Simulation summary

| Crystal | Symmetry | System | Theory | Result |
|---|---|---|---|---|
| ordered AuGa0.5Al0.5Se2 | I-42m | - | optPBE-vdW | lowest optical phonon at the zone centre (negative if imaginary) -39.41 cm⁻¹ |
| Nb2MgO5 | Cmcm | - | PET-OMat-S (machine-learned potential) | lowest optical phonon at the zone centre (negative if imaginary) -95.23 cm⁻¹ |
| ScNaAs2O7 | C2 | - | DFT-r2SCAN | lowest optical phonon at the zone centre (negative if imaginary) 25.65 cm⁻¹; mean electronic relative permittivity 3.131; long-wavelength refractive index (mean over directions) 1.769 |
| A15 SnV3 | - | ε_[110] = -1%, uniaxial | DFT-r2SCAN | lowest optical phonon at the zone centre (negative if imaginary) 90.94 cm⁻¹ |